DFT results

YSc2Se3 (P-3m1) by isotropic Eliashberg theory in r2SCAN -> superconducting Tc within the isotropic approximation to Eliashberg theory 8.8 K
NdZnSi (P-6m2) by isotropic Eliashberg theory in r2SCAN -> superconducting Tc within the isotropic approximation to Eliashberg theory 0.7 K
Ti2O3 (C2/m), spin-orbit: if heavy by isotropic Eliashberg theory in r2SCAN -> superconducting Tc within the isotropic approximation to Eliashberg theory 1.7 K
Sc2LiO3 (I4/mmm), spin-orbit: if heavy by isotropic Eliashberg theory in r2SCAN -> superconducting Tc within the isotropic approximation to Eliashberg theory 1.6 K
YHfN2 (R-3m), spin-orbit: if heavy by Eliashberg theory (on r2SCAN's linear response, with PBEsol's spin-orbit correction) -> superconducting Tc within the isotropic approximation to Eliashberg theory 1.3 K, anisotropic Migdal–Eliashberg critical temperature Tc (r²SCAN, SOC-corrected where applicable) 1.4 K, total EPC strength 0.45, r2SCAN logarithmically averaged phonon energy ħω_log, with the spin-orbit coupling correction if any 34.7 meV, γ (r2SCAN, with SOC correction if any) 2.89 mJ/(mol K²), clean-limit London penetration depth (r2SCAN, with any spin-orbit correction) 37 nm
V3Ta2Ge (Cmcm) by isotropic Eliashberg theory in r2SCAN -> superconducting Tc within the isotropic approximation to Eliashberg theory 6.5 K
Pt2LaB2C (I4/mmm) by isotropic Eliashberg theory in r2SCAN -> superconducting Tc within the isotropic approximation to Eliashberg theory 9.7 K [lab value: superconducting temperature 10 K (LuNi2B2C type)]
Nb2Ge (Pnma) by isotropic Eliashberg theory in r2SCAN -> superconducting Tc within the isotropic approximation to Eliashberg theory 0.0 K [lab value: Nb2Ge (phase not stated): superconducting temperature 1.9 K]
ZnCa2C6 (P-3m1), spin-orbit: if heavy by isotropic Eliashberg theory in r2SCAN -> superconducting Tc within the isotropic approximation to Eliashberg theory 0.1 K
Zr5C4N (R-3m) by isotropic Eliashberg theory in r2SCAN -> superconducting Tc within the isotropic approximation to Eliashberg theory 0.4 K
Y6N5 (C2/m) by isotropic Eliashberg theory in r2SCAN -> superconducting Tc within the isotropic approximation to Eliashberg theory 0.0 K
ZrScC2 (R-3m), spin-orbit: if heavy by isotropic Eliashberg theory in r2SCAN -> superconducting Tc within the isotropic approximation to Eliashberg theory 1.8 K
TcNbN (P4/nmm) by isotropic Eliashberg theory in PBEsol -> superconducting Tc within the isotropic approximation to Eliashberg theory 3.7 K
AlMo3Zr2 (P63/mmc), spin-orbit: if heavy by isotropic Eliashberg theory in r2SCAN -> superconducting Tc within the isotropic approximation to Eliashberg theory 2.1 K
Cd3Cu2Y4 (P2/m) by isotropic Eliashberg theory in r2SCAN -> superconducting Tc within the isotropic approximation to Eliashberg theory 0.9 K
beta-Nb2C (P-31m) by isotropic Eliashberg theory in r2SCAN -> superconducting Tc within the isotropic approximation to Eliashberg theory 0.0 K
Bi2Pb2Pd (P4/nmm) by isotropic Eliashberg theory in PBEsol -> superconducting Tc within the isotropic approximation to Eliashberg theory 3.7 K
Al4GaNb (P6322), spin-orbit: if heavy by isotropic Eliashberg theory in r2SCAN -> superconducting Tc within the isotropic approximation to Eliashberg theory 16.6 K
Ti5ON4 (I4/m) by isotropic Eliashberg theory in PBEsol -> superconducting Tc within the isotropic approximation to Eliashberg theory 7.5 K
PdCaSi3 (I4mm), spin-orbit: if heavy by isotropic Eliashberg theory in r2SCAN -> superconducting Tc within the isotropic approximation to Eliashberg theory 3.2 K
Hg2Au2ThRa5 (P4/mmm) by isotropic Eliashberg theory in PBEsol -> superconducting Tc within the isotropic approximation to Eliashberg theory 1.0 K
Sn3Ba (P63/mmc), spin-orbit: if heavy by Eliashberg theory (on r2SCAN's linear response, with PBEsol's spin-orbit correction) -> superconducting Tc within the isotropic approximation to Eliashberg theory 2.3 K, anisotropic Migdal–Eliashberg critical temperature Tc (r²SCAN, SOC-corrected where applicable) 2.4 K, total EPC strength 0.73, r2SCAN logarithmically averaged phonon energy ħω_log, with the spin-orbit coupling correction if any 7.1 meV, γ (r2SCAN, with SOC correction if any) 5.84 mJ/(mol K²), clean-limit London penetration depth (r2SCAN, with any spin-orbit correction) 53 nm
ScB (R-3m), spin-orbit: if heavy by isotropic Eliashberg theory in r2SCAN -> superconducting Tc within the isotropic approximation to Eliashberg theory 0.0 K
PdNb2Te6 (C2/m), spin-orbit: if heavy by Eliashberg theory (on r2SCAN's linear response, with PBEsol's spin-orbit correction) -> superconducting Tc within the isotropic approximation to Eliashberg theory 2.2 K, anisotropic Migdal–Eliashberg critical temperature Tc (r²SCAN, SOC-corrected where applicable) 2.8 K, total EPC strength 0.89, r2SCAN logarithmically averaged phonon energy ħω_log, with the spin-orbit coupling correction if any 4.5 meV, γ (r2SCAN, with SOC correction if any) 12.11 mJ/(mol K²), clean-limit London penetration depth (r2SCAN, with any spin-orbit correction) 158 nm